Simulation summary

IrMgO4 [Cmmm]
functional: r²SCAN
weighted surface energy γ̄ (Wulff shape): 1.00 J m⁻²
Wulff area ratio A_{hkl}/A_total for the dominant form: 41 %
flatness of the equilibrium crystal habit: 1.59
elongation of the Wulff shape: 1.16
particle sphericity from the Wulff construction: 0.87
formation energy of a 5-nanometer particle: -1.376 eV atom⁻¹

La4Ru [Pnma]
functional: r2SCAN+rVV10
remark: with most of the surface rearranged
weighted surface energy γ̄ (Wulff shape): 0.84 J m⁻²
Wulff area ratio A_{hkl}/A_total for the dominant form: 27 %
flatness of the equilibrium crystal habit: 1.063
elongation of the Wulff shape: 1.16
particle sphericity from the Wulff construction: 0.95
formation energy of a 5-nanometer particle: 0.070 eV atom⁻¹

Ag (elemental silver) [Fm-3m]
functional: r2SCAN+rVV10
weighted surface energy γ̄ (Wulff shape): 1.259 J m⁻²
Wulff area ratio A_{hkl}/A_total for the dominant form: 46 %
flatness of the equilibrium crystal habit: 1
elongation of the Wulff shape: 1
particle sphericity from the Wulff construction: 0.96
formation energy of a 5-nanometer particle: 0.169 eV atom⁻¹
experiment: mean surface energy 1.14 J/m²

YMoN2 [P-1]
functional: r²SCAN
weighted surface energy γ̄ (Wulff shape): 1.245 J m⁻²
Wulff area ratio A_{hkl}/A_total for the dominant form: 38 %
flatness of the equilibrium crystal habit: 1.12
elongation of the Wulff shape: 1.36
particle sphericity from the Wulff construction: 0.82
formation energy of a 5-nanometer particle: -1.038 eV atom⁻¹

Ag2CuSbSe4 [I-4]
functional: r2SCAN+rVV10
weighted surface energy γ̄ (Wulff shape): 0.42 J m⁻²
Wulff area ratio A_{hkl}/A_total for the dominant form: 55 %
flatness of the equilibrium crystal habit: 1
elongation of the Wulff shape: 1.11
particle sphericity from the Wulff construction: 0.952
formation energy of a 5-nanometer particle: -0.071 eV atom⁻¹

AsCaSc [I4/mmm]
functional: GGA-PBEsol
weighted surface energy γ̄ (Wulff shape): 0.78 J m⁻²
Wulff area ratio A_{hkl}/A_total for the dominant form: 43 %
flatness of the equilibrium crystal habit: 1.696
elongation of the Wulff shape: 1
particle sphericity from the Wulff construction: 0.87
formation energy of a 5-nanometer particle: -0.843 eV atom⁻¹

ordered Hg0.75Zn0.25S [P-43m]
functional: r2SCAN+rVV10
weighted surface energy γ̄ (Wulff shape): 0.38 J m⁻²
flatness of the equilibrium crystal habit: 1
elongation of the Wulff shape: 1
formation energy of a 5-nanometer particle: -0.307 eV atom⁻¹

InSnO2 [R-3m]
functional: GGA-PBEsol
weighted surface energy γ̄ (Wulff shape): 0.579 J m⁻²
Wulff area ratio A_{hkl}/A_total for the dominant form: 71 %
flatness of the equilibrium crystal habit: 1
elongation of the Wulff shape: 1.01
particle sphericity from the Wulff construction: 0.89
formation energy of a 5-nanometer particle: -1.220 eV atom⁻¹